Calculated properties

Formula  Symmetry  System  Theory  Remark  Result
ScMn₆Sn₆ intermetallic  No. 191  antimony-on-tin substitution (Sb_Sn) (site 3 of 3), 1 out of 18  PET-OMat-S (machine-learned potential)  -  ΔE_sub -0.16 eV
YTlP2Se6  P21  Cl substituting for Se (site 6 of 6), 4.17% Cl  B3LYP  doubtful  computed widest gap in the density of states around EF 1.369 eV
In8Al15GeAs20Sb4  P3m1  -  DFT-r2SCAN  doubtful: the moment doesn't fit the electron count, so bands are partly filled on this k-mesh  highest spin magnetic moment among all atomic sites 0.098 μB
CuAg intermetallic  No. 51  -  PBEsol+D3  doubtful: it includes the strain energy of another functional's geometry  mixing energy relative to Ag and Cu in the P63/mmc structure -13.23 meV per atom
Y3LuW4N12  C2  -  DFT-PBEsol  -  ΔEf -1.08 eV per atom
TaS₂H  No. 160  -  rev-vdW-DF2  -  ΔEf -0.99 eV per atom
Ca2PbBr6  C2/m  sheet, 1 layer  HSE06+D3  -  electron affinity (EA) 3.16 eV
MgHg3S3Se  R3m  neutral Mg vacancy, 32-atom cell, from the pure elements  DFT-PBEsol  -  E_f 4.92 eV
ZrNb₃N₄ (zirconium niobium nitride)  No. 187  boron-on-nitrogen substitution (B_N) (next to 6 Nb), 1 out of 16  BEEF-vdW  -  electronic DOS in a window of about ±0.4 eV centered on the Fermi energy 0.344 states/eV per atom
Sc₃SiN  No. 127  (100) facet, film 12.1 angstroms in thickness  DFT-r2SCAN  -  WF 2.47 eV
two-layer pseudowollastonite (CaSiO3)  C2/c  Fe substituting for Si (site 1 of 2), 1 in 6  r2SCAN+rVV10  -  ΔE_sub 5.86 eV
Hf₄C₂SbAs  No. 187  (112̄0) facet, film 6.7 angstroms in thickness  DFT-HSE06  doubtful: it includes the strain energy of another functional's geometry  specific surface energy 2.06 J m⁻²
Hf₂Ti₄In₂C (hafnium titanium indium carbide)  No. 139  neutral hafnium self-interstitial (Hfᵢ), 36 atoms per supercell, pure elements as reference  r2SCAN+SOC  doubtful: it includes the strain energy of another functional's geometry  E_f 4.48 eV
LiCa5Zn5Sn  Imm2  -  SG4  doubtful: the cell and its end members may not have kept one structure  energy of mixing ΔE_mix (reference states: Ca₆Zn₅Sn and Li₆Zn₅Sn, both in space group Immm) 24.46 meV per atom
GaMo₂C MAX phase  -  zinc-on-gallium substitution (Zn_Ga), 1 out of 8  DFT-r2SCAN  -  electronic DOS in a window of about ±0.4 eV centered on the Fermi energy 0.541 states/eV per atom
Zr3Ta2C5  C2/m  (100) surface, 14.0 Å film  MACE-MPA-0 (machine-learned potential)  -  specific surface energy 3.64 J m⁻²